VSiC2 (P63mc, no. 186), under uniaxial strain of -1.5% in the [1-100] direction / LDA / N(E) within ~0.2 eV of EF 0.516 states/eV per atom
PdNi3Ge4 (Pm), -3% uniaxial strain along [100], other dimensions held / PBE / N(E) within ~0.2 eV of EF 0.322 states/eV per atom
Ni3Si2 (P-6m2, no. 187) / WC / N(E) within ~0.2 eV of EF 0.425 states/eV per atom
MnCrF4 (Cmmm) / RPBE / N(E) within ~0.2 eV of EF 0.322 states/eV per atom / spin polarization around the Fermi energy -100 % / maximum local spin moment 4.091 Bohr magnetons
Re3Pd5 (Pmm2, no. 25) / LDA / N(E) within ~0.2 eV of EF 0.783 states/eV per atom
Pd2Ag (Cmcm, no. 63), at 8 gigapascals / PBE / N(E) within ~0.2 eV of EF 0.903 states/eV per atom
Pt3PdGeSi3 (Pm, no. 6), under biaxial strain of +1.5% in the (010) plane / PBEsol / N(E) within ~0.2 eV of EF 0.259 states/eV per atom / strain energy Es 4.518 meV atom⁻¹ / ⟨σ∥⟩ (tension positive) 2.874 GPa
LaNiSi (I41md, no. 109), -4.5% biaxial strain in (001), no Poisson relaxation / r²SCAN / N(E) within ~0.2 eV of EF 0.672 states/eV per atom / strain energy Es 62.00 meV atom⁻¹ / ⟨σ∥⟩ (tension positive) -11.78 GPa